Relaxed structures from a DFT study of Fe on Si's site at the Si core of the basal 90° Shockley partial in SiC (P63mc)

They can include metastable forms and reference structures, such as a clean host or a free molecule. Learned potentials proposed many of the starting structures, and made any amorphous part.

The defect in the dipole's cell (C448FeSi447, charge -2, net moment 4 μB), relaxed in r2SCAN:
896
Lattice="19.5527 -20.1928 -1.5565 17.7566 20.1928 1.5522 0 0 12.3107" pbc="T T T"
Si 8.973 -2.387 -0.186
C 8.887 -5.506 -0.064
C 17.59 -17.961 -0.014
Si 19.376 -17.341 -0.01
C 19.461 -15.447 -0.011
Si 15.946 -14.789 -0.011
Si 21.247 -14.823 -0.013
C 15.975 -12.898 -0.012
C 21.285 -12.921 -0.015
Si 14.207 -12.275 -0.012
Si 19.513 -12.287 -0.013
Si 24.853 -12.305 -0.022
C 14.203 -10.4 -0.013
C 19.518 -10.397 -0.013
C 24.863 -10.399 -0.017
Si 12.427 -9.793 -0.014
Si 17.74 -9.765 -0.012
Si 23.079 -9.757 -0.014
Si 28.43 -9.748 -0.018
C 12.408 -7.917 -0.019
C 17.713 -7.873 -0.012
C 23.062 -7.856 -0.012
C 28.439 -7.827 -0.012
Si 8.88 -7.356 -0.036
Si 14.167 -7.284 -0.013
Si 19.484 -7.241 -0.011
Si 24.845 -7.201 -0.01
Si 30.228 -7.188 -0.02
C 14.124 -5.406 -0.01
C 19.423 -5.353 -0.01
C 24.797 -5.315 -0.008
C 30.258 -5.285 -0.027
Si 10.641 -4.888 -0.02
Si 5.408 -4.814 -0.022
Si 15.869 -4.749 -0.008
Si 21.192 -4.708 -0.011
Si 32.075 -4.672 -0.016
Si 26.583 -4.61 0.011
C 10.65 -3.057 -0.01
C 5.493 -2.927 -0.02
C 15.766 -2.857 0
C 21.068 -2.814 -0.014
C 26.421 -2.768 -0.029
C 32.206 -2.773 -0.038
Si 13.985 -2.254 0.002
Si 3.793 -2.238 0.009
Si 19.26 -2.201 -0.007
Si 24.635 -2.153 -0.009
Si 30.397 -2.104 -0.016
C 13.781 -0.366 0.026
C 19.049 -0.314 -0.003
C 36.023 -0.301 -0.007
C 4.06 -0.346 0.07
Si 5.934 0.244 0.121
Si 11.989 0.23 0.069
Si 27.215 0.473 0.417
Si 9.405 0.206 1.201
C 8.072 -3.029 1.362
Si 25.103 0.495 1.414
C 8.968 2.096 1.412
C 20.24 -17.978 1.533
C 22.124 -15.465 1.528
C 16.815 -15.427 1.527
Si 18.589 -14.806 1.527
Si 23.923 -14.848 1.52
C 13.328 -12.878 1.528
C 18.626 -12.91 1.526
C 23.955 -12.939 1.519
Si 16.858 -12.279 1.526
Si 22.179 -12.295 1.524
C 11.547 -10.411 1.526
C 16.858 -10.396 1.526
C 22.187 -10.399 1.526
C 27.538 -10.407 1.52
Si 9.771 -9.811 1.523
Si 15.082 -9.776 1.526
Si 20.406 -9.762 1.527
Si 25.759 -9.746 1.523
C 9.762 -7.945 1.511
C 15.058 -7.893 1.525
C 20.381 -7.865 1.528
C 25.756 -7.833 1.526
Si 11.526 -7.327 1.525
Si 16.819 -7.257 1.528
Si 22.159 -7.227 1.527
Si 27.544 -7.158 1.53
C 6.256 -5.458 1.514
C 11.505 -5.465 1.528
C 16.764 -5.372 1.531
C 22.099 -5.338 1.529
C 27.542 -5.249 1.538
Si 8.028 -4.879 1.456
Si 13.238 -4.788 1.528
Si 18.52 -4.727 1.53
Si 23.88 -4.682 1.53
Si 29.383 -4.593 1.526
C 2.894 -2.871 1.54
C 13.163 -2.896 1.54
C 18.401 -2.834 1.533
C 23.747 -2.791 1.532
C 29.612 -2.76 1.514
Si 6.373 -2.359 1.525
Si 11.394 -2.311 1.525
Si 16.605 -2.217 1.54
Si 21.934 -2.184 1.531
Si 33.125 -2.17 1.525
C 21.685 -0.298 1.53
C 33.378 -0.274 1.502
Si 19.895 0.323 1.539
Si 35.168 0.338 1.524
Si 29.96 0.432 1.538
C 3.359 2.195 1.55
C 14.38 2.179 1.549
C 19.723 2.218 1.542
Si 5.185 2.799 1.543
Si 10.753 2.76 1.514
Si 16.154 2.822 1.545
Si 21.473 2.857 1.541
Si 31.874 2.91 1.545
C 5.252 4.698 1.534
C 10.688 4.662 1.529
C 16.067 4.713 1.541
C 21.396 4.746 1.545
C 31.935 4.796 1.544
Si 7.058 5.312 1.507
Si 12.47 5.32 1.538
Si 17.839 5.354 1.542
Si 28.427 5.452 1.55
C 7.078 7.232 1.524
C 12.443 7.229 1.539
C 17.797 7.25 1.542
C 23.118 7.278 1.547
C 28.425 7.321 1.543
Si 10.654 7.862 1.536
Si 16.012 7.872 1.542
Si 21.342 7.882 1.544
Si 26.65 7.909 1.548
C 10.657 9.776 1.539
C 16.006 9.766 1.542
C 21.328 9.762 1.542
C 26.642 9.774 1.538
Si 14.227 10.409 1.542
Si 19.557 10.395 1.542
Si 24.866 10.378 1.54
C 24.864 12.248 1.534
C 14.251 12.313 1.544
C 19.571 12.286 1.543
Si 16.037 12.934 1.544
Si 21.346 12.897 1.541
C 16.098 14.827 1.546
C 21.39 14.779 1.542
Si 17.891 15.451 1.547
Si 16.263 17.996 1.549
Fe 27.619 -2.073 1.586
C 11.154 -0.421 1.591
C 1.353 -0.316 1.55
C 16.386 -0.331 1.557
Si 3.156 0.303 1.567
Si 14.569 0.285 1.582
C 30.118 2.326 1.561
C 24.919 2.365 1.555
Si 26.676 2.966 1.604
C 26.667 4.838 1.575
Si 23.15 5.395 1.552
C 18.014 17.347 1.553
C 6.747 -0.523 1.757
C 28.256 -0.119 1.773
C 8.279 -0.527 2.47
Si 8.808 -2.358 2.904
Si 8.88 -7.343 3.045
C 8.876 -5.482 3.019
Si 10.615 -4.833 3.048
Si 30.421 -2.104 3.041
C 24.39 -0.249 3.009
C 30.851 -0.231 3.027
Si 7.943 2.722 2.97
C 7.956 4.644 3.024
C 17.586 -17.961 3.067
Si 19.372 -17.34 3.07
C 19.458 -15.446 3.067
Si 15.953 -14.78 3.067
Si 21.244 -14.821 3.065
C 15.979 -12.894 3.067
C 21.283 -12.921 3.064
Si 14.209 -12.277 3.068
Si 19.512 -12.287 3.066
Si 24.855 -12.307 3.056
C 14.205 -10.403 3.067
C 19.517 -10.397 3.066
C 24.864 -10.399 3.061
Si 12.43 -9.797 3.064
Si 17.739 -9.766 3.067
Si 23.081 -9.756 3.064
Si 28.43 -9.747 3.06
C 12.414 -7.927 3.059
C 17.712 -7.875 3.067
C 23.065 -7.853 3.066
C 28.438 -7.825 3.068
Si 14.169 -7.285 3.063
Si 19.483 -7.242 3.067
Si 24.849 -7.196 3.063
Si 30.228 -7.186 3.07
C 14.127 -5.407 3.063
C 19.422 -5.354 3.07
C 24.806 -5.306 3.065
C 30.258 -5.282 3.079
Si 5.409 -4.82 3.064
Si 15.868 -4.747 3.07
Si 21.19 -4.71 3.068
Si 32.079 -4.677 3.07
Si 26.594 -4.588 3.075
C 5.499 -2.941 3.072
C 10.573 -2.937 3.055
C 15.763 -2.853 3.077
C 21.061 -2.818 3.071
C 32.216 -2.789 3.089
Si 3.788 -2.248 3.079
Si 13.976 -2.248 3.084
Si 19.257 -2.202 3.073
Si 24.66 -2.146 3.062
C 13.695 -0.365 3.139
C 3.978 -0.35 3.109
C 19.039 -0.316 3.072
C 36.013 -0.299 3.076
Si 5.768 0.241 3.145
Si 0.509 0.322 3.093
Si 17.246 0.31 3.085
Si 22.557 0.348 3.05
Si 32.579 0.366 3.057
C 6.072 2.132 3.066
C 11.661 2.121 3.085
C 17.068 2.204 3.081
C 22.353 2.242 3.082
C 32.727 2.266 3.078
Si 2.492 2.832 3.092
Si 13.453 2.785 3.088
Si 18.826 2.841 3.078
Si 24.078 2.915 3.099
Si 34.494 2.874 3.077
Si 29.288 3.002 3.096
C 13.377 4.683 3.079
C 18.74 4.729 3.08
C 24.031 4.795 3.101
C 29.306 4.86 3.086
Si 9.76 5.285 3.063
Si 15.157 5.337 3.081
Si 20.502 5.369 3.082
Si 25.786 5.435 3.107
Si 31.074 5.439 3.082
C 9.758 7.211 3.073
C 15.121 7.24 3.08
C 20.462 7.26 3.082
C 25.769 7.307 3.091
Si 7.978 7.871 3.067
Si 13.332 7.866 3.08
Si 18.683 7.877 3.081
Si 23.994 7.897 3.086
Si 29.31 7.915 3.083
C 13.331 9.771 3.08
C 18.671 9.765 3.081
C 23.982 9.767 3.079
Si 11.55 10.431 3.078
Si 16.897 10.401 3.081
Si 22.21 10.387 3.08
C 11.567 12.349 3.081
C 16.918 12.299 3.082
C 22.216 12.268 3.079
Si 18.698 12.919 3.082
Si 23.988 12.865 3.073
Si 13.36 12.963 3.081
C 18.755 14.808 3.085
C 13.411 14.86 3.082
Si 20.539 15.427 3.083
Si 15.218 15.474 3.085
C 15.344 17.37 3.087
Si 18.915 17.98 3.093
C 26.43 -2.739 3.178
Si 11.819 0.221 3.186
C 27.539 2.395 3.167
Si 27.907 0.569 3.44
Si 8.34 0.215 4.292
C 8.058 -3.008 4.495
Si 29.984 0.54 4.481
C 8.797 2.083 4.501
C 20.239 -17.977 4.607
C 22.124 -15.464 4.603
C 16.81 -15.432 4.606
Si 18.586 -14.809 4.607
Si 23.922 -14.846 4.595
C 13.323 -12.888 4.607
C 18.624 -12.912 4.605
C 23.954 -12.937 4.595
Si 16.857 -12.281 4.606
Si 22.179 -12.293 4.601
C 11.548 -10.411 4.603
C 16.858 -10.397 4.606
C 22.188 -10.396 4.604
C 27.538 -10.406 4.596
Si 9.771 -9.812 4.598
Si 15.082 -9.775 4.605
Si 20.407 -9.76 4.605
Si 25.759 -9.745 4.6
C 9.763 -7.947 4.583
C 15.057 -7.891 4.604
C 20.385 -7.862 4.606
C 25.756 -7.829 4.604
Si 11.525 -7.325 4.589
Si 16.819 -7.256 4.606
Si 22.164 -7.222 4.604
Si 27.542 -7.162 4.607
C 6.257 -5.464 4.596
C 11.503 -5.459 4.581
C 16.763 -5.371 4.608
C 22.109 -5.33 4.608
C 27.531 -5.244 4.619
Si 8.019 -4.87 4.555
Si 13.244 -4.799 4.602
Si 18.519 -4.726 4.609
Si 23.891 -4.664 4.601
Si 29.332 -4.59 4.596
C 2.897 -2.866 4.62
C 13.177 -2.918 4.612
C 18.399 -2.834 4.613
C 23.752 -2.769 4.615
C 29.338 -2.627 4.591
Si 11.412 -2.364 4.625
Si 6.378 -2.299 4.607
Si 16.606 -2.217 4.616
Si 21.93 -2.179 4.61
Si 33.14 -2.17 4.608
Si 27.338 -2.071 4.634
C 1.368 -0.316 4.641
C 16.4 -0.331 4.623
C 21.681 -0.295 4.583
C 33.382 -0.276 4.613
Si 14.594 0.287 4.639
Si 19.89 0.324 4.602
Si 35.169 0.339 4.62
Si 25.124 0.379 4.594
C 3.373 2.189 4.634
C 14.396 2.181 4.622
C 19.717 2.219 4.617
C 24.96 2.285 4.634
C 30.155 2.4 4.627
Si 10.684 2.688 4.597
Si 5.205 2.784 4.626
Si 16.161 2.825 4.62
Si 21.465 2.859 4.616
Si 31.9 2.938 4.619
C 10.655 4.622 4.608
C 5.259 4.688 4.614
C 16.071 4.715 4.619
C 21.393 4.748 4.621
C 31.948 4.815 4.62
Si 7.065 5.299 4.586
Si 12.452 5.3 4.615
Si 17.841 5.356 4.619
Si 23.144 5.408 4.627
Si 28.427 5.445 4.633
C 7.081 7.224 4.602
C 12.435 7.219 4.616
C 17.798 7.251 4.62
C 23.114 7.287 4.624
C 28.426 7.317 4.625
Si 10.652 7.863 4.612
Si 16.013 7.873 4.619
Si 21.34 7.886 4.621
Si 26.65 7.909 4.627
C 10.656 9.777 4.615
C 16.006 9.767 4.619
C 21.326 9.765 4.619
C 26.641 9.772 4.616
Si 14.227 10.411 4.618
Si 19.556 10.395 4.62
Si 24.867 10.38 4.617
C 14.25 12.316 4.619
C 19.57 12.286 4.62
C 24.865 12.252 4.611
Si 16.037 12.935 4.621
Si 21.345 12.896 4.619
C 16.097 14.828 4.623
C 21.389 14.777 4.62
Si 17.891 15.453 4.624
C 18.013 17.35 4.631
Si 16.259 17.997 4.629
C 6.596 -0.403 4.686
Si 3.184 0.298 4.666
Si 26.674 2.973 4.68
C 26.662 4.839 4.655
C 11.023 -0.534 4.835
C 26.896 -0.221 4.79
C 9.481 -0.555 5.512
Si 8.973 -2.387 5.97
C 17.588 -17.963 6.142
Si 19.375 -17.342 6.146
C 19.46 -15.448 6.145
Si 15.94 -14.796 6.144
Si 21.246 -14.823 6.143
C 15.971 -12.904 6.144
C 21.285 -12.921 6.141
Si 14.205 -12.277 6.144
Si 19.513 -12.287 6.143
Si 24.854 -12.305 6.133
C 14.203 -10.401 6.143
C 19.518 -10.396 6.143
C 24.864 -10.397 6.139
Si 12.427 -9.793 6.142
Si 17.74 -9.765 6.144
Si 23.083 -9.751 6.141
Si 28.431 -9.751 6.136
C 12.407 -7.917 6.136
C 17.714 -7.873 6.144
C 23.071 -7.844 6.144
C 28.44 -7.829 6.142
Si 8.88 -7.356 6.12
Si 14.167 -7.283 6.143
Si 19.485 -7.24 6.145
Si 24.857 -7.189 6.142
Si 30.231 -7.194 6.133
C 8.887 -5.506 6.091
C 14.123 -5.406 6.146
C 19.424 -5.352 6.147
C 24.822 -5.281 6.147
C 30.26 -5.283 6.129
Si 10.641 -4.888 6.135
Si 5.408 -4.814 6.133
Si 15.868 -4.748 6.148
Si 21.192 -4.706 6.145
Si 32.078 -4.682 6.139
C 10.65 -3.057 6.145
C 5.494 -2.927 6.135
C 32.171 -2.779 6.136
Si 30.369 -2.107 6.113
C 24.231 -0.26 6.103
C 30.661 -0.213 6.088
Si 22.491 0.345 6.129
Si 32.504 0.369 6.127
C 11.688 2.122 6.14
Si 7.954 2.726 6.089
C 7.96 4.647 6.124
Si 9.76 5.288 6.142
C 9.759 7.214 6.15
Si 7.978 7.871 6.144
Si 26.619 -4.602 6.174
C 15.765 -2.857 6.155
C 21.06 -2.813 6.15
Si 13.984 -2.254 6.157
Si 3.794 -2.239 6.164
Si 19.254 -2.2 6.152
Si 24.634 -2.121 6.161
C 13.78 -0.366 6.181
C 4.061 -0.346 6.225
C 19.047 -0.313 6.154
C 36.025 -0.301 6.152
Si 11.989 0.23 6.225
Si 0.506 0.323 6.168
Si 17.239 0.31 6.166
C 6.103 2.141 6.182
C 17.065 2.204 6.162
C 22.345 2.244 6.152
C 32.708 2.26 6.158
C 27.518 2.355 6.232
Si 2.489 2.835 6.166
Si 13.465 2.797 6.152
Si 18.826 2.838 6.159
Si 24.07 2.926 6.155
Si 29.272 2.943 6.176
Si 34.486 2.868 6.159
C 13.381 4.69 6.154
C 18.74 4.728 6.159
C 24.027 4.8 6.161
C 29.295 4.822 6.171
Si 15.16 5.34 6.156
Si 20.503 5.368 6.161
Si 25.783 5.439 6.184
Si 31.064 5.423 6.16
C 15.123 7.242 6.157
C 20.462 7.26 6.161
C 25.768 7.309 6.17
Si 13.333 7.865 6.154
Si 18.683 7.877 6.159
Si 23.993 7.898 6.164
Si 29.309 7.917 6.16
C 13.333 9.768 6.155
C 18.671 9.764 6.159
C 23.982 9.767 6.157
Si 11.553 10.424 6.155
Si 16.897 10.401 6.158
Si 22.21 10.387 6.158
C 11.573 12.337 6.158
C 16.918 12.299 6.159
C 22.216 12.268 6.157
Si 18.698 12.919 6.16
Si 23.989 12.862 6.152
Si 13.365 12.958 6.16
C 18.755 14.809 6.162
C 13.419 14.853 6.163
Si 20.539 15.429 6.162
Si 15.223 15.471 6.164
C 15.352 17.367 6.172
Si 18.918 17.98 6.174
C 26.563 -2.671 6.25
Si 5.935 0.244 6.276
Si 27.175 0.531 6.518
Si 9.405 0.206 7.356
C 8.072 -3.029 7.517
Si 8.028 -4.879 7.612
Si 25.083 0.526 7.561
C 8.969 2.097 7.567
C 20.24 -17.979 7.687
C 22.124 -15.466 7.683
C 16.811 -15.43 7.682
Si 18.586 -14.808 7.682
Si 23.923 -14.848 7.675
C 13.326 -12.882 7.683
C 18.624 -12.912 7.681
C 23.955 -12.938 7.674
Si 16.856 -12.281 7.681
Si 22.179 -12.293 7.679
C 11.547 -10.411 7.682
C 16.858 -10.398 7.681
C 22.189 -10.394 7.68
C 27.538 -10.407 7.674
Si 9.771 -9.811 7.679
Si 15.082 -9.777 7.682
Si 20.407 -9.76 7.682
Si 25.759 -9.747 7.677
C 9.762 -7.945 7.666
C 15.057 -7.893 7.68
C 20.385 -7.862 7.683
C 25.758 -7.829 7.681
Si 11.526 -7.327 7.681
Si 16.819 -7.257 7.683
Si 22.165 -7.222 7.683
Si 27.548 -7.177 7.685
C 6.256 -5.458 7.67
C 11.504 -5.465 7.684
C 16.763 -5.372 7.686
C 22.109 -5.33 7.684
C 27.553 -5.264 7.695
Si 13.237 -4.787 7.684
Si 18.518 -4.726 7.686
Si 23.889 -4.671 7.685
Si 29.382 -4.648 7.683
C 2.896 -2.872 7.695
C 13.162 -2.896 7.696
C 18.395 -2.834 7.689
C 23.763 -2.78 7.689
C 29.457 -2.754 7.684
Si 6.374 -2.359 7.68
Si 11.393 -2.311 7.68
Si 16.602 -2.217 7.696
Si 21.93 -2.179 7.687
Si 33.117 -2.172 7.68
C 11.153 -0.42 7.746
C 1.355 -0.316 7.706
C 16.385 -0.331 7.713
C 21.688 -0.294 7.687
C 33.373 -0.278 7.658
Si 3.157 0.303 7.722
Si 14.568 0.285 7.737
Si 19.894 0.325 7.696
Si 35.168 0.336 7.68
Si 29.932 0.39 7.683
C 3.36 2.195 7.705
C 14.38 2.179 7.704
C 19.723 2.219 7.697
C 30.089 2.29 7.716
C 24.913 2.383 7.709
Si 5.185 2.799 7.698
Si 10.753 2.76 7.669
Si 16.154 2.822 7.7
Si 21.472 2.859 7.696
Si 31.861 2.892 7.7
C 5.252 4.698 7.689
C 10.688 4.662 7.684
C 16.067 4.713 7.697
C 21.395 4.747 7.701
C 26.665 4.844 7.732
C 31.924 4.782 7.699
Si 7.058 5.313 7.662
Si 12.47 5.32 7.693
Si 17.839 5.354 7.698
Si 23.149 5.397 7.708
Si 28.426 5.453 7.705
C 7.078 7.232 7.679
C 12.444 7.229 7.694
C 17.797 7.25 7.698
C 23.117 7.28 7.703
C 28.425 7.322 7.699
Si 10.654 7.862 7.69
Si 16.012 7.872 7.697
Si 21.342 7.883 7.7
Si 26.65 7.911 7.705
C 10.657 9.776 7.694
C 16.006 9.766 7.697
C 21.327 9.763 7.697
C 26.642 9.775 7.694
Si 14.227 10.408 7.696
Si 19.557 10.395 7.697
Si 24.866 10.379 7.695
C 24.864 12.248 7.69
C 14.251 12.311 7.698
C 19.571 12.286 7.698
Si 16.038 12.933 7.699
Si 21.346 12.897 7.696
C 16.099 14.825 7.702
C 21.39 14.779 7.697
Si 17.892 15.451 7.703
C 18.015 17.347 7.711
Si 16.264 17.996 7.707
Si 27.654 -2.09 7.757
Si 26.668 2.981 7.763
C 6.748 -0.523 7.912
C 28.162 -0.236 7.892
C 8.279 -0.527 8.626
Si 8.808 -2.358 9.06
Si 7.943 2.722 9.126
C 17.585 -17.961 9.22
Si 19.372 -17.34 9.223
C 19.458 -15.447 9.221
Si 15.952 -14.782 9.223
Si 21.244 -14.821 9.22
C 15.978 -12.895 9.222
C 21.283 -12.92 9.217
Si 14.208 -12.278 9.223
Si 19.512 -12.287 9.22
Si 24.856 -12.307 9.211
C 14.205 -10.404 9.221
C 19.518 -10.396 9.22
C 24.865 -10.399 9.216
Si 12.43 -9.797 9.22
Si 17.74 -9.766 9.221
Si 23.083 -9.753 9.219
Si 28.431 -9.752 9.216
C 12.414 -7.927 9.214
C 17.713 -7.874 9.221
C 23.071 -7.845 9.221
C 28.441 -7.831 9.223
Si 8.88 -7.343 9.2
Si 14.169 -7.285 9.218
Si 19.484 -7.241 9.222
Si 24.857 -7.192 9.222
Si 30.232 -7.196 9.227
C 8.876 -5.482 9.174
C 14.126 -5.407 9.218
C 19.423 -5.354 9.223
C 24.824 -5.288 9.222
C 30.262 -5.285 9.235
Si 5.409 -4.82 9.219
Si 10.615 -4.833 9.204
Si 15.868 -4.747 9.225
Si 21.19 -4.708 9.223
Si 32.085 -4.691 9.227
Si 26.621 -4.61 9.229
C 5.499 -2.942 9.227
C 10.573 -2.937 9.21
C 15.761 -2.853 9.233
C 21.056 -2.818 9.219
C 32.19 -2.798 9.23
C 26.57 -2.683 9.216
Si 3.789 -2.248 9.235
Si 13.975 -2.248 9.24
Si 19.253 -2.201 9.226
Si 24.676 -2.127 9.202
Si 30.405 -2.113 9.232
C 19.039 -0.315 9.228
C 36.014 -0.3 9.229
C 24.409 -0.239 9.161
C 30.827 -0.247 9.175
Si 0.51 0.322 9.247
Si 17.245 0.31 9.24
Si 22.559 0.352 9.207
Si 32.568 0.36 9.209
C 6.072 2.132 9.221
C 11.661 2.121 9.24
C 17.068 2.205 9.237
C 22.354 2.243 9.238
C 32.717 2.258 9.233
Si 2.492 2.831 9.247
Si 13.453 2.785 9.244
Si 18.827 2.841 9.234
Si 34.489 2.871 9.232
C 7.956 4.644 9.18
C 13.377 4.683 9.234
C 18.74 4.729 9.236
C 29.302 4.851 9.239
Si 9.76 5.284 9.218
Si 15.157 5.337 9.236
Si 20.502 5.369 9.239
Si 31.07 5.433 9.238
C 9.758 7.211 9.228
C 15.121 7.24 9.236
C 20.462 7.26 9.238
C 25.768 7.309 9.247
Si 7.978 7.87 9.222
Si 13.332 7.865 9.235
Si 18.683 7.877 9.236
Si 23.994 7.897 9.242
Si 29.309 7.915 9.238
C 13.331 9.769 9.236
C 18.671 9.764 9.236
C 23.982 9.767 9.235
Si 11.551 10.427 9.233
Si 16.897 10.401 9.236
Si 22.21 10.387 9.236
C 11.568 12.346 9.236
C 16.919 12.298 9.237
C 22.216 12.268 9.234
Si 18.698 12.918 9.238
Si 23.988 12.865 9.228
Si 13.364 12.958 9.236
C 18.756 14.807 9.24
C 13.414 14.855 9.237
Si 20.54 15.426 9.238
Si 15.221 15.471 9.24
C 15.337 17.368 9.242
Si 18.919 17.979 9.248
C 13.695 -0.365 9.295
C 3.978 -0.35 9.264
Si 5.769 0.241 9.3
Si 11.819 0.221 9.341
C 27.531 2.372 9.308
Si 24.076 2.92 9.261
Si 29.279 2.992 9.252
C 24.03 4.797 9.257
Si 25.785 5.437 9.266
Si 27.882 0.552 9.61
Si 8.34 0.215 10.447
Si 29.98 0.538 10.64
C 23.954 -12.938 10.75
C 9.763 -7.947 10.739
Si 11.525 -7.325 10.744
C 11.503 -5.459 10.737
Si 8.019 -4.87 10.711
C 8.058 -3.008 10.65
C 23.759 -2.772 10.736
Si 21.934 -2.18 10.75
C 21.687 -0.296 10.736
C 8.797 2.083 10.656
Si 7.065 5.299 10.741
C 20.239 -17.977 10.761
Si 22.041 -17.358 10.764
C 22.124 -15.463 10.757
C 16.812 -15.43 10.761
Si 18.588 -14.808 10.761
Si 23.922 -14.847 10.75
C 13.323 -12.887 10.762
C 18.625 -12.911 10.76
Si 16.858 -12.279 10.761
Si 22.179 -12.294 10.755
C 11.548 -10.411 10.759
C 16.858 -10.396 10.76
C 22.188 -10.397 10.756
C 27.538 -10.407 10.752
Si 9.771 -9.812 10.754
Si 15.082 -9.775 10.759
Si 20.407 -9.761 10.759
Si 25.759 -9.747 10.755
C 15.057 -7.891 10.758
C 20.384 -7.863 10.76
C 25.756 -7.832 10.76
Si 16.819 -7.256 10.76
Si 22.163 -7.223 10.761
Si 27.543 -7.169 10.764
C 6.257 -5.464 10.751
C 16.763 -5.371 10.763
C 22.108 -5.331 10.759
C 27.531 -5.255 10.77
Si 13.244 -4.799 10.758
Si 18.519 -4.727 10.763
Si 23.89 -4.669 10.761
Si 29.333 -4.595 10.768
C 2.897 -2.866 10.775
C 13.177 -2.918 10.768
C 18.399 -2.834 10.767
C 29.342 -2.631 10.765
Si 11.412 -2.364 10.781
Si 6.378 -2.3 10.763
Si 16.606 -2.218 10.771
Si 33.145 -2.171 10.758
C 6.596 -0.403 10.842
C 1.368 -0.316 10.795
C 16.4 -0.331 10.778
C 33.379 -0.276 10.759
Si 3.184 0.298 10.821
Si 14.594 0.287 10.795
Si 19.893 0.324 10.757
Si 35.167 0.338 10.771
Si 25.132 0.375 10.767
C 3.374 2.189 10.789
C 14.396 2.181 10.777
C 19.719 2.219 10.772
C 24.96 2.281 10.79
C 30.147 2.395 10.779
Si 10.684 2.688 10.752
Si 5.205 2.784 10.781
Si 16.162 2.825 10.775
Si 21.467 2.857 10.775
Si 31.895 2.936 10.776
Si 26.677 2.96 10.841
C 10.655 4.622 10.764
C 5.259 4.688 10.769
C 16.071 4.715 10.774
C 21.393 4.747 10.777
C 26.663 4.83 10.805
C 31.945 4.812 10.775
Si 12.453 5.3 10.77
Si 17.841 5.355 10.775
Si 23.144 5.407 10.786
Si 28.426 5.442 10.789
C 7.081 7.224 10.757
C 12.436 7.218 10.771
C 17.799 7.251 10.775
C 23.114 7.286 10.781
C 28.425 7.315 10.779
Si 10.652 7.862 10.768
Si 16.013 7.872 10.774
Si 21.34 7.885 10.777
Si 26.65 7.908 10.783
C 10.657 9.775 10.771
C 16.006 9.766 10.774
C 21.326 9.764 10.775
C 26.642 9.772 10.772
Si 14.228 10.41 10.774
Si 19.556 10.395 10.775
Si 24.867 10.38 10.772
C 14.251 12.314 10.775
C 19.571 12.285 10.776
C 24.865 12.252 10.766
Si 16.038 12.934 10.776
Si 21.345 12.896 10.774
C 16.099 14.826 10.777
C 21.389 14.777 10.776
Si 17.892 15.452 10.779
C 18.015 17.35 10.784
Si 16.262 17.996 10.781
Si 27.337 -2.084 10.855
C 11.023 -0.534 10.991
C 26.899 -0.237 10.962
C 9.481 -0.555 11.668
C 30.673 -0.201 12.239
Si 7.954 2.726 12.244
C 24.236 -0.275 12.26
Si 0.505 0.323 12.322
Si 17.24 0.31 12.32
Si 22.5 0.338 12.287
Si 32.505 0.373 12.28
C 6.102 2.141 12.337
C 11.688 2.122 12.296
C 17.066 2.203 12.317
C 22.347 2.24 12.309
C 32.714 2.264 12.311
Si 13.465 2.796 12.307
Si 18.827 2.838 12.314
Si 24.075 2.917 12.317
Si 29.268 2.941 12.337
Si 34.488 2.869 12.313
C 7.96 4.647 12.279
C 13.381 4.69 12.31
C 18.74 4.728 12.315
C 24.03 4.795 12.317
C 29.296 4.823 12.325
Si 9.76 5.288 12.298
Si 15.16 5.34 12.311
Si 20.503 5.368 12.317
Si 25.786 5.431 12.339
Si 31.065 5.424 12.317
C 9.759 7.213 12.305
C 15.123 7.241 12.312
C 20.462 7.259 12.316
C 25.769 7.305 12.324
Si 7.978 7.87 12.3
Si 13.333 7.865 12.309
Si 18.683 7.877 12.315
Si 23.994 7.896 12.319
Si 29.309 7.916 12.316
C 13.333 9.768 12.311
C 18.671 9.764 12.314
C 23.982 9.766 12.312
Si 11.553 10.423 12.311
Si 16.897 10.401 12.314
Si 22.21 10.386 12.313
C 11.574 12.335 12.315
C 16.918 12.299 12.315
C 22.216 12.267 12.312
Si 18.698 12.919 12.315
Si 23.989 12.862 12.307
Si 13.365 12.957 12.316
C 18.755 14.809 12.317
C 13.42 14.851 12.319
Si 20.539 15.429 12.317
Si 15.224 15.471 12.317
C 15.355 17.367 12.316
Si 18.918 17.98 12.328
C 27.518 2.34 12.381
